When F_i at the ⟨100⟩ edge dislocation in tungsten (Im-3m) (dislocation with b = ⟨100⟩ lying along ⟨011⟩ in the (011) slip plane, defect–image distance 8.9 Å along the line) is calculated with r2SCAN on PBEsol geometries (remark: this method missed its lab check), the binding energy to the dislocation (positive = attractive) is 5.07 eV.
We ran r2SCAN on r2SCAN+rVV10 geometries on an O atom (in ClMoO2; bonded to Mo) of the adsorbed product of the step MoO2Cl2 → MoO2Cl* + Cl* on bare Ge(100), with buckled dimers (p(2×2)) (coverage 0.78 per nm²) (remark: the product may have lower forms) and found that its Bader charge on O in the ground state is -0.81 e.
We ran CCSD(T)//ωB97X-D3(BJ) on the gas-phase dissociation COCl2 → CCl2 + O (remark: not checked against measurements) and found that its ΔE_diss(0 K) is 7.09 eV.
We ran rev-vdW-DF2//r2SCAN+rVV10 on the reaction Co(CH3COO)2* → Co(CH3COO)2(g) at the added Co atom (originally bonded to 3 Co) on adatom-bearing Co(0001) (1.31 nm² slab cell) (remark: not checked against measurements; another spin state is close in energy) and found that its energy cost of releasing the etch product from the surface into the gas phase is 3.29 eV.
We ran HSE06 ΔSCF on r2SCAN+rVV10 geometries on a surface Hf atom (bonded to 6 O, and to Cl of the adsorbate; 1.8 Å below the adsorbate-free surface's top heavy atom; one of 2 alike) beside intact adsorbed SiCl4 on hydroxylated monoclinic HfO2(-111), with 2.3 terminal OH and 2.3 bridging OH per nm² (coverage 0.76 per nm²) (remark: its lab check passed, but had no case like this; its calibration, in a metal, may not carry over; at best metastable, as a reacted form is lower; less sure for a transition metal in a compound) and found that its Hf 4f7/2 XPS binding energy referred to the vacuum level of the surface before adsorption and calibrated to a single measured peak is 21.38 eV.
When an O atom (bonded to 2 In and 1 Ga at 1.83 to 2.18 Å) in amorphous InGaO_x (In/Ga = 3/1) (no defects, quench #3) is calculated with HSE06 on r2SCAN geometries (remark: such values missed their lab check; a learned potential made the glass), the ¹⁷O quadrupolar coupling constant C_Q is 6.48 MHz.
We ran ωB97M-V//ωB97X-D3(BJ) on the electron-induced loss of a singly charged hydrogen cation from gas-phase VH2 leaving neutral VH and 2 free electrons (remark: not checked against measurements) and found that its thermodynamic threshold energy at 0 K is 16.00 eV.
When a vacancy–H defect pair (v_O–H_i) in α-quartz germanium dioxide (P3121) (defect charge 0, electron spin 1/2, point symmetry ~C1) is calculated with DD-PBE0 on HSE06 geometries (remark: this charge is never the stable one), the total spin population on the Ge atoms is 0.62 electrons, the total spin population on the H atoms is 0.00 electrons and the total spin population on the O atoms is 0.38 electrons.
We ran ωB97M-V//ωB97X-D3(BJ) on gaseous Ir(SiH3)(CO)4 (name: tetracarbonyl(silyl)iridium) and found that its energy of the optimised cation relative to the vertically ionised molecule is -1.40 eV.
We ran r2SCAN on HSE06 geometries on a W–vacancy defect pair (W_In–v_Zn) in IGZO (P2/m) (row-ordered Ga/Zn, charge state +2, S = 1/2, In site with 6 O neighbors at an average distance of 2.19 Å, approximately C1 symmetry) (remark: not fully relaxed) and found that its total spin population on the Ga atoms is -0.02 electrons, its total spin population on the In atoms is 0.00 electrons, its total spin population on the O atoms is 1.00 electrons, its total spin population on the W atoms is 0.00 electrons and its total spin population on the Zn atoms is 0.02 electrons.
We ran r2SCAN+rVV10 on Ca-Hf co-doped wurtzite AlN with 8.33% Ca and 8.33% Hf on the cation sites (no applied stress, one SQS realization with cell contents Al40Ca4Hf4N48) and found that its volume per cation site is 22.40 Å3, its c/a is 1.575 and its mean internal coordinate u is 0.3866.
We ran r2SCAN ΔSCF on r2SCAN+rVV10 geometries on a Br atom (bonded to 2 Ni and Al of the surface) of reacted SiBr4 (split into Br3Si (on Al and Ni) and Br (on Al and Ni)) on clean (110)-oriented NiAl surface (coverage 1.08 × 10¹⁴ cm⁻²) (remark: its lab check passed, but had no case like this; other products may be lower) and found that its Br 3d5/2 binding energy (referenced to the Fermi level, calibrated to one measured line) is 69.28 eV.
We ran r2SCAN on r2SCAN+rVV10 geometries on reacted MeSO3H (split into CH3O3S (with no bond to the surface) and H (on N)) on (0001)-oriented β-Si3N4 with surface concentrations of 6.0 × 10¹⁴ NH2/cm² and 6.0 × 10¹⁴ NH/cm² (coverage 0.67 × 10¹⁴ cm⁻²) (remark: other products may be lower) and found that its ΔVL on adsorption with respect to the adsorbate-free substrate is 0.51 eV.
When C diffusing interstitially in trinickel silicide (Pm-3m) is calculated with PBEsol + harmonic transition-state theory on rescaled r2SCAN geometries and vibrations (remark: not checked against measurements), the log10 of the diffusion coefficient in m²/s at 100 °C is -34.4, the log10 of the diffusion coefficient in m²/s at 400 °C is -21.3, the log10 of the diffusion coefficient in m²/s at 800 °C is -15.2, the effective activation energy of diffusivity, −k_B d(ln D)/d(1/T), at 400 °C is 2.19 eV and the log10 D_0 (D_0 in m²/s, T = 400 °C) is -4.9.
When the first transition state in the aqueous oxidation of the Si-H bond of Si(OH)-H on an edge of a ten-atom cage cut from silicon and capped with H, as on a (100) face (a cluster model of silicon) by peracetic acid (3 further explicit waters, etchant at 1 mol/L, multistep oxidation; at this point: Si-O forms and 3 H transfers) is calculated with ωB97M-V/SMD//B3LYP-D4, the Wiberg bond order (WBO) of the silicon–hydrogen bond to the leaving group is 0.78, the IAO charge on the central Si atom is 0.82 e, the q_IAO(leaving H) is -0.27 e and the Wiberg bond index of the forming Si–O bond is 0.35.
When an O atom (bonded to C, and to Al of the surface) of intact adsorbed acetone on pristine (0001) facet of α-phase Al2O3 (coverage 0.73 × 10¹⁴ cm⁻²) is calculated with r2SCAN on r2SCAN+rVV10 geometries, the Bader charge on O in the ground state is -1.29 e.